1. fluorinated m-HfO2(-111) at a coverage of 18.3 F atoms nm⁻², surface Hf atom (bonded to 3 O and 4 F, and to Cl of the adsorbate; 2.1 Å below the adsorbate-free surface's top heavy atom) beside intact adsorbed AlMe2Cl, coverage 0.76 per nm²: PBEsol ΔSCF on r2SCAN+rVV10 geometries (remark: its lab check passed, but had no case like this; the surface is metastable, as it has a lower form; its calibration, in a metal, may not carry over; a bond of the surface opens; less sure, as electrons probably drifted into a level that the hole pulls down; less sure for a transition metal in a compound) Hf 4f7/2 binding energy (referenced to the vacuum level of the adsorbate-free surface, calibrated to one measured line) 24.29 eV